r²SCAN+rVV10 predicts that a freestanding (001)-oriented ZrO2 thin film 6 cation layers thick, cut from the ferroelectric orthorhombic Pca2_1 phase (polar direction c, 27 Å² surface cell with 1 H⁺ attached to the negative face and 1 Cl⁻ to the positive face) (remark: not checked against measurements) has a Δd_1,2/d_bulk (cation layers counted from the positive-polarization face) of -6.6 %, a Δd_2,3/d_bulk (cation layers counted from the positive-polarization face) of -1.3 %, a Δd_3,4/d_bulk (cation layers counted from the positive-polarization face) of -0.8 %, a Δd_4,5/d_bulk (cation layers counted from the positive-polarization face) of 0.3 % and a Δd_5,6/d_bulk (cation layers counted from the positive-polarization face) of -1.3 %.
r²SCAN+rVV10 predicts that a slab model of the monoclinic Hf0.5Zr0.5O2 (110) surface (P21/c, free-standing, 8 cation layers) (alternating Hf and Zr planes, 1×2 supercell, clean surfaces) (remark: this method missed its lab check) has a relaxation of the metal-layer spacing d_1,2 compared with the bulk crystal (first layer on the side with the higher vacuum energy level) of -16.8 %, a relaxation of the metal-layer spacing d_2,3 compared with the bulk crystal (first layer on the side with the higher vacuum energy level) of 7.5 %, a relaxation of the metal-layer spacing d_3,4 compared with the bulk crystal (first layer on the side with the higher vacuum energy level) of -5.3 %, a relaxation of the metal-layer spacing d_4,5 compared with the bulk crystal (first layer on the side with the higher vacuum energy level) of 3.1 %, a relaxation of the metal-layer spacing d_5,6 compared with the bulk crystal (first layer on the side with the higher vacuum energy level) of -5.4 % and a relaxation of the metal-layer spacing d_6,7 compared with the bulk crystal (first layer on the side with the higher vacuum energy level) of 7.3 %.
r²SCAN+rVV10 predicts that a freestanding (111)-oriented HfO2 thin film 2 cation layers thick, cut from the ferroelectric orthorhombic Pca2_1 phase (polar c axis, in-plane lattice parameters relaxed, as-cut surface areas, clean surfaces, faces labeled by the as-cut polarization) (remark: this method missed its lab check; the film left that phase as it relaxed, and what it became depends on the search) has a Δd_1,2/d_bulk (cation layers counted from the positive-polarization face) of 11.2 %.